* Hf(OEt)4 adsorbed on amorphous SiO2 with 4.1 Si-CH3 per nm², molecularly adsorbed at 0.34 per nm²: r2SCAN+rVV10 (remark: not checked against measurements; one small patch, and a learned potential made the glass; counts from the monomer, though the vapour can be largely dimers) energy of adsorption, negative when adsorption is favorable -0.95 eV
* the reaction H2* → 2 H* on Ru(0001) precovered with 2.0 CH2CHCHCH2 per nm², 1.02 nm² cell: harmonic transition-state theory on rev-vdW-DF2 (remark: this method missed its lab check on clean surfaces' barriers) base-10 logarithm of the per-site reverse rate constant in s⁻¹ at 300 °C and unit coverages 7.5, log10 of the unblocked reaction probability per gas-surface encounter at 300 °C (no blocking by the layer) 0.0
* the aqueous cleavage of the Al-O bond of Al(OH)2(H2O)-OAl(OH)2(H2O) (a cluster model of Al2O3) by oxalic acid, 3 further explicit waters, etchant at 1 mol/L, a path on which the metal first binds the new group: PBE0-D3(BJ)/SMD//B3LYP-D4 (remark: this method missed its lab check; the metal has fewer neighbors than in many solids, so may react far more easily than its film; the metal may hold too few waters; ωB97M-V's barriers on metals are below measured ones; forms with a further bridge, which can be much lower, were left out) maximum Gibbs energy rise from the reactants or any minimum to a later transition state at 25 °C 73.5 kJ/mol, log₁₀(k_TST/s⁻¹) per bond (25 °C, [etchant] = 1 M) -0.1
* cleavage of free SiClI⁺ into SiCl and I with the charge retained on the I fragment: ωB97M-V//ωB97X-D3(BJ) (remark: not checked against measurements) energy change on dissociation at 0 K 4.12 eV
* am-InGaZnO₄, O atom (bonded to 2 In and 1 Ga; to 3 In and 1 Ga without the defect; 2.24 Å from the defect) at an O vacancy (charge +2; the missing O was bonded to 3 In and 1 Ga; nearest metals In at 2.1 Å, Ga at 2.3 Å, In at 2.5 Å, In at 3.0 Å and Ga at 3.3 Å): HSE06 on r2SCAN geometries (remark: such values missed their lab check; a learned potential made the glass; includes a lasting rearrangement of the glass) ¹⁷O quadrupole coupling constant (C_Q) 6.40 MHz
* reaction Rh(acac)3* → Rh(acac)2* + acac* on Rh(111) precovered with 2.5 CH3 per nm², 1.57 nm² cell, acac: acetylacetonate: r2SCAN+rVV10//rev-vdW-DF2 (remark: the same calculation in rev-vdW-DF2 missed its lab check on clean surfaces' barriers; the layer rearranges into a higher form than its reference, and a lower one may exist; the search may have missed a lower arrangement of the layer; DFT didn't follow the whole path; the saddle is mainly another motion than the bond's breaking; the slab's lower magnetic state isn't used) barrier height from the adsorbed reactant to the transition state 1.18 eV
* gaseous AlMe(SiH3), name: methyl(silyl)aluminium: r2SCAN-D4//ωB97X-D3(BJ) (remark: not checked against measurements) ionisation energy (vertical) 7.15 eV, adiabatic IE 6.34 eV, EA_vert 0.72 eV, EA_ad 1.19 eV, vertical detachment energy of the anion 1.51 eV
* gas-phase dissociative electron attachment e⁻ + NEtMe2 → NMe2 + C2H5⁻, parent molecule: ethyldimethylamine: r2SCAN-D4//ωB97X-D3(BJ) (remark: not checked against measurements) 0 K thermochemical limit for the reaction 3.29 eV